Calculated properties

Crystal & Space group & Case & Functional & Remark & Result \\
\hline
tetragonal Na2LiSbSe4 & I-4, #82 & - & DFT (LDA) & doubtful: it relaxed to a cell whose proportions differ from the given one's by over 8% & calculated smallest direct gap 0.833 eV \\
orthorhombic Pb3Si2C3 & Fmm2, #42 & - & hybrid DFT (HSE06) & - & lowest optical phonon at the zone centre (negative if imaginary) -158.2 cm⁻¹ \\
BaCaPdGa & R3m & - & DFT-PBEsol & - & resistivity at 300 K 66 μΩ cm \\
orthorhombic Cs3TaS2Se2 & Fmm2, #42 & +2% biaxial strain in (001), no Poisson relaxation & GLLB-SC & - & calculated band gap 4.5 eV \\
AlB3P2As2 & P3m1 & - & HSEsol & - & bulk modulus 128 GPa \\
trigonal Hg2Mg4SeTe5 & P3m1, #156 & under uniaxial strain of -1.6% in the [11-20] direction & hybrid DFT (HSE06) & - & calculated smallest direct gap 0.661 eV \\
cubic Ba2RuTlO6 (barium ruthenium thallium oxide) & Fm-3m, #225 & in the Ba2RuAlO6 lattice & v2-sregTM & - & largest spin moment on one atom 1.920 μB \\
zinc-blende CdSe & F-43m & +2% biaxial strain in the (110) plane & DFT (r2SCAN) & - & energy relative to the unstrained cell 5.163 meV/atom; mean in-plane stress, positive in tension 1.559 GPa \\
BaAl2Se2Te2 & Cccm & - & DFT-PBEsol & - & volume 31 Å³/atom \\
monoclinic GaAlTe2Se & Cm, #8 & - & MACE-MPA-0 (machine-learned potential) & - & volume 30 Å³/atom \\
TiNbW2N4 & Pmm2 & - & MACE-MPA-0 (machine-learned potential) & - & bulk modulus 379 GPa \\
gamma′-NbCo3 & - & - & DFT (r2SCAN) & - & density 9.587 g/cm³; mean distance to the nearest neighbour 2.547 Å; lattice constant a 3.602 Å; mean distance from the Co site to its 12 nearest neighbours 2.547 Å \\
monoclinic ZnAl2SnN4 (zinc aluminum tin nitride) & Pm, #6 & - & DFT-PBEsol & - & formation energy -0.7 eV/atom \\
hexagonal intermetallic AuGa5 & P-62m, #189 & - & hybrid DFT (HSE06) & doubtful: it relaxed to a cell whose proportions differ from the given one's by over 8% & calculated band gap 0.0 eV \\
LiCu3 & Pmm2 & - & revTPSS & doubtful & mean Fermi velocity 8.001 10⁵ m/s \\
orthorhombic ordered BaSe0.25Te0.75 & Cmmm, #65 & - & DFT-PBEsol & - & volume 40 Å³/atom \\
rhombohedral intermetallic Hf2Ta3Pt & R-3m, #166 & - & hybrid DFT (HSE06) & - & calculated band gap 0.0 eV \\
rhombohedral Mg4SnSe2Te3 & R3m, #160 & (0001) biaxial strain, ε = +1% & DFT (r2SCAN) & - & lattice constant a 4.170 Å; lattice constant c 50.92 Å; density 4.917 g/cm³; mean distance to the nearest neighbour 2.917 Å; shortest distance from Te to its first shell of neighbours 2.946 Å; longest distance from Te to its first shell of neighbours 3.144 Å \\
tetragonal SrZrN2 (strontium zirconium nitride) & P4/nmm, #129 & in the SrTiN2 lattice & DFT-PBEsol & - & lowest optical phonon at the zone centre (negative if imaginary) 115.4 cm⁻¹ \\
rhombohedral CaLa2SnO6 (calcium lanthanum tin oxide) & R3, #146 & - & DFT-PBEsol & - & hole mass (harmonic mean over directions) 1.477 m_e; shear modulus (Hill average) 52.73 GPa; Young's modulus (Hill average) 135.7 GPa; elastic constant C11 227.7 GPa; elastic constant C12 113.8 GPa \\
Sr3CaO8 & P2 & - & SevenNet-0 (machine-learned potential) & - & shear modulus (Hill average) 32.19 GPa; Young's modulus (Hill average) 85.25 GPa; highest zone-centre vibration of the computed cell 867.1 cm⁻¹; energy of mixing from SrO2 and CaO2 in the C2/c structure 7.497 meV/atom; Poisson's ratio (Hill average) 0.324; longitudinal speed of sound in a polycrystal 5.537 km/s \\
monoclinic Cs2OsO2F4 & C2/m, #12 & ε = +2.4% along [001], all other strain components zero & DFT-PBEsol & without LO-TO splitting & highest zone-center phonon 925 cm-1 \\
cubic intermetallic ZnYScAl & F-43m, #216 & - & rSCAN & - & density of states within about 0.2 eV of the Fermi level 0.560 states/eV per atom; mean Fermi velocity 3.903 10⁵ m/s \\
orthorhombic intermetallic Mo4Ir3Pt & Cmm2, #35 & - & PET-OMat-S (machine-learned potential) & without LO-TO splitting & highest zone-center phonon 223 cm-1 \\